DFT results

Compound  System  Functional  Remark  Result
atomic hydrogen on the nickel/silicon-terminated NiSi(111) surface precovered with iodine at 6.0 atoms/nm²  cell cross-section 1.16 nm^2  rev-vdW-DF2  -  q_Bader(ads) -0.62 e; work function shift upon adsorption 0.17 eV; upper end of the adsorbate's harmonic vibrational spectrum 2098 cm⁻¹
inward diffusion of B at the Al-terminated NiAl(100) surface  1.5 B atoms/nm², from its most stable site up to 2.15 Å deep to that 2.15 to 4.3 Å deep  r2SCAN+rVV10 on rescaled rev-vdW-DF2 geometries  not checked against measurements; a host atom moved far off its site; metastable, as a structure with a displaced host atom lies lower; run without spin, though it may be magnetic; a lower route may have been missed  overall ΔE‡ (no ZPE correction) 0.93 eV